Simulation summary

1. methyl-functionalized amorphous SiO₂ (model of SiOCH) with 2.8 Si-CH₃/nm² and 1.4 OH/nm², reaction O-H* + Ru(EtCp)2 → O-Ru(EtCp)* + EtCpH (Ru(EtCp)2 = bis(ethylcyclopentadienyl)ruthenium) at a full inhibitor layer of butyl(dimethylamino)dimethylsilane (bound by SiMe2(nBu)(NMe2) + H* → SiC6H15* + C2H7N; 0.7 per nm²), 1.45 nm² cell, gas at 10 Pa: transition-state theory on ωB97M-V//r2SCAN+rVV10 (remark: not checked against measurements; one patch of a glass that a learned potential made; the slab may have a lower form; with estimated vibrations) log10(net TOF / s⁻¹) at 150 °C, without competing reactions -28.7, log10(net TOF / s⁻¹) at 250 °C, without competing reactions -22.5, log10(net TOF / s⁻¹) at 350 °C, without competing reactions -18.7
2. Ru(0001) (clean surface), reaction benzaldehyde → C7H5O* + H* (by C-H scission), 1.01 nm² cell, gas at 10 Pa: transition-state theory on r2SCAN+rVV10 (remark: this method missed its lab check on sticking probabilities; assumes that the H is carried off) log10(net TOF / s⁻¹) at 150 °C, without competing reactions 4.4, log10(net TOF / s⁻¹) at 250 °C, without competing reactions 4.3, log10(net TOF / s⁻¹) at 350 °C, without competing reactions 4.3, log10(net TOF / s⁻¹) at 450 °C, without competing reactions 4.3
3. a-Si₃N₄ slab terminated by NH₂ (4.3 nm⁻²) and NH (4.3 nm⁻²), reaction N-H* + Hf(NMe2)4 → N-Hf(NMe2)3* + HNMe2 (Hf(NMe2)4 = tetrakis(dimethylamido)hafnium) at a full inhibitor layer of 2,2,6,6-tetramethyl-3,5-heptanedione (enol) (bound by Hthd + NH2* → C11H19O2* + NH3; 1.7 per nm²), 1.16 nm² cell, gas at 10 Pa: transition-state theory on optB88-vdW//r2SCAN+rVV10 (remark: not checked against measurements; from a constrained structure, not a true saddle; its edge-sharing tetrahedra may be unusually reactive; one patch of a glass that a learned potential made; the final products' energy is unknown; the slab has a lower form; with estimated vibrations) log10(net TOF / s⁻¹) at 150 °C, without competing reactions -71.9, log10(net TOF / s⁻¹) at 250 °C, without competing reactions -59.5, log10(net TOF / s⁻¹) at 350 °C, without competing reactions -51.0